Calculated properties

Compound; Space group; Theory; Bulk modulus K [GPa]; expt.
Bi₃Cs₄N₄Sb; Cm; PET-OMAD-S (machine-learned potential); 9; -
intermetallic ScRhPd₂; P4/mmm; SevenNet-0 (machine-learned potential); 154; -
Bi₂GeSe₆Si; P31m; rVV10; 28; -
La5AgS8; F-43m; PET-MAD-S 1.6 (machine-learned potential); 48; -
Y4CuIr3; Im-3m; PET-OMAD-S (machine-learned potential); 118; -
K3RbBeSb2; R3m; DFT-PBEsol; 14; -
Rb2SbF5; Cmcm; PET-MAD-S 1.6 (machine-learned potential); 25; -
Ba₂C₄CaO₁₂Sr; Pm; DFT-PBEsol; 60; -
Be₂P₄SiSn; I4̄; DFT-PBEsol; 87; -
intermetallic Mg₂Y; P6/mmm; HISS; 41; -
titanium iron oxide (TiFeO₃); Amm2; DFT-PBEsol; 170; TiFeO3 (ilmenite, R-3): bulk modulus = 177 GPa (K' fixed at 4, high-pressure X-ray diffraction)
N₂OTaY; Ima2; MACE-MPA-0 (machine-learned potential); 191; -
Hg₂MgSSe₂; Cmc2₁; DFT-PBEsol; 52; -
intermetallic MoSn₂; I4/mcm; DFT-PBEsol; 131; -
lanthanum niobium selenide (LaNbSe₄); C2/c; MACE-MPA-0 (machine-learned potential); 42; -
In4Se5S; Pm; PET-MAD-S 1.6 (machine-learned potential); 31; -